Simulation summary

Y2Ni2Te (P-6m2) / r2SCAN / ΔH_f -0.85 eV/atom
Ti5Ta4Nb (C2/m) / r2SCAN / ΔH_f 0.07 eV/atom
V4FeNi15 (No. 123) / r2SCAN / ΔH_f -0.15 eV/atom
Cs3ClF2 (No. 164) / r²SCAN+rVV10 / ΔH_f -2.69 eV/atom
K3Ce3InSe8 (No. 166) / r²SCAN+rVV10 / ΔH_f -1.70 eV/atom
AuZr2S4 (Fd-3m) / r2SCAN / ΔH_f -1.40 eV/atom
MnSeS (R3m) / r²SCAN+rVV10 / ΔH_f -0.73 eV/atom
Li6AgBr8 (No. 225) / r2SCAN / ΔH_f -1.44 eV/atom
ScRhSb (No. 216) / r2SCAN / ΔH_f -1.05 eV/atom
CeBr8 (No. 15) / r²SCAN+rVV10 / ΔH_f -0.93 eV/atom
LaIr2Ga2 (I4/mmm) / r2SCAN / ΔH_f -0.82 eV/atom
Na2CeScSe4 (P2/m) / r²SCAN+rVV10 / ΔH_f -1.87 eV/atom
Ta5Nb4Sn2 (No. 2) / r2SCAN / ΔH_f -0.02 eV/atom
Cs2BaThS4 (P2/m) / r²SCAN+rVV10 / ΔH_f -2.07 eV/atom
K2SrMnCl6 (No. 14) / r²SCAN+U+rVV10 / ΔH_f -2.24 eV/atom
Rb2Cu3FeF12 (C2/m) / r²SCAN+U / ΔH_f -2.32 eV/atom
Pd2CuZn6 (No. 191) / r2SCAN / ΔH_f -0.25 eV/atom
Hf4NbZn3 (No. 123) / r2SCAN / ΔH_f -0.16 eV/atom
C19H14ClCuN3O (No. 2) / r²SCAN+rVV10 / ΔH_f -0.03 eV/atom
C14H9ClF2O2S (No. 2) / r²SCAN+rVV10 / ΔH_f -0.23 eV/atom
CaYSn2 (No. 26) / r2SCAN / ΔH_f -0.74 eV/atom
Mn2Co2Ni2InAl (No. 115) / r2SCAN / ΔH_f -0.32 eV/atom
NbF4 (No. 139) / r²SCAN+rVV10 / ΔH_f -3.25 eV/atom
LaNiSiN (No. 129) / r2SCAN / ΔH_f -1.20 eV/atom